Simulation summary

| Compound | Symmetry | Case | Functional | C$_{Q}$(⁶⁹Ga) [MHz] | net unpaired spin inside the atomic Voronoi polyhedron [electrons] |
|---|---|---|---|---|---|
| wurtzite GaN | P6$_{3}$mc, no. 186 | Mn–Sc defect pair (Mn$_{\mathrm{Ga}}$–Sc$_{\mathrm{Ga}}$), charge +1, spin 3/2, about Cs symmetry, nucleus: Ga with 4 N at 1.92 to 1.97 Å, 3.24 Å from the atom with the most spin, mean of 2 alike | DD-PBE0 on HSE06 geometries | 16.0 | 0.011 |
| monoclinic Ga$_{2}$O$_{3}$ | - | Al–Mg defect pair (Al$_{\mathrm{Ga}}$–Mg$_{\mathrm{Ga}}$), charge +1, spin 1, on the Ga site with 6 O at a mean 2.00 Å and the Ga site with 6 O at a mean 2.00 Å, about C1 symmetry, nucleus: Ga with 4 O at 1.81 to 1.92 Å, 1.92 Å from the atom with the most spin | DD-PBE0 on HSE06 geometries | 34.1 | -0.005 |